{"compound": "Er2Ni5B4", "space_group": "C2/m", "method": "r2SCAN", "compression modulus [GPa]": 172}
{"compound": "CrNi15Si24", "space_group": "P3m1", "method": "r2SCAN", "compression modulus [GPa]": 163}
{"compound": "Na2CuAs", "space_group": "Cmcm", "method": "PBEsol", "compression modulus [GPa]": 33}
{"compound": "Ba4Ga4SnSe12", "space_group": "P-421c", "method": "r2SCAN+rVV10", "compression modulus [GPa]": 36}